Simulation summary

| compound | space group | system | theory | remark | a_iso(⁹¹Zr) [MHz] |
|---|---|---|---|---|---|
| HfZrO4 | Pc | hydrogen–oxygen complex (H(i)–O(i)), polar orthorhombic phase, Hf and Zr in alternate (001) planes, charge 0, spin 1/2, about C1 symmetry, nucleus: Zr with 8 O at 2.08 to 2.25 Å, 2.23 Å from the atom with the most spin | HSE06 | this charge is never the stable one; the isotropic part is numerically unsure by about 3 MHz; the isotropic part lacks core polarization | 13.0 |
| m-ZrO2 | - | nitrogen interstitial, charge 0, spin 1/2, about C1 symmetry, nucleus: Zr with 7 O at 2.05 to 2.35 Å and 1 N at 2.74 Å, 2.74 Å from the atom with the most spin | PBEsol on HSE06 geometries | this charge is never the stable one; the isotropic part is numerically unsure by about 3 MHz; the isotropic part lacks core polarization | 3.02 |